1. monoclinic B2Ba2O6Sr (C2/m), neutral copper in an interstitial position, simulation box of 33 atoms: AM05 theoretical widest gap near the Fermi level 3.466 eV, theoretical gap between filled and empty levels 0.000 eV
2. tetragonal Hf3Si (I4/mmm), neutral missing hafnium atom (site 2 of 2), 36-site supercell, μ_Hf at the Hf-rich limit: HSE06 (remark: doubtful: it includes the strain energy of another functional's geometry) formation energy 1.3 eV
3. monoclinic Hf2N4NbV (Cm): HSE06 density of states within about 0.4 eV of the Fermi level 0.173 states/eV per atom
4. HfTiSe3Te (P21/m), Sb substituting for Ti, 1 in 4: r2SCAN (remark: doubtful: it includes the strain energy of another functional's geometry) substitution energy 3.0 eV
5. monoclinic Nb2Ta2Ti (C2/m), (100) surface, 20.0 Å slab: r²SCAN+SOC density of states within about 0.2 eV of the Fermi level 1.349 states/eV per atom
6. monoclinic CdCu2S2Se2Si (C2), bromine at the sulfur position, 1 of 8 replaced: optB88-vdW theoretical widest gap near the Fermi level 0.656 eV, theoretical gap between filled and empty levels 0.000 eV
7. monoclinic Sc6Se5Si (C2/m), (010) surface, 5.7 Å slab: PBEsol surface energy 1.0 J/m²
8. rhombohedral Ag3Cu4 (R-3m): r2SCAN density of states within about 0.4 eV of the Fermi level 0.274 states/eV per atom